Simulation summary

Crystal, System, Method, Remark, Quadrupole coupling C_Q of ¹⁷O [MHz]
a-In–Ga–Zn–O with cation ratio In:Ga:Zn = 4:2:3, "O atom (bonded to 1 In and 3 Zn at 1.89 to 2.18 Å), defect-free, quenched sample 3", HSE06 on r2SCAN geometries, such values missed their lab check; a learned potential made the glass, 2.45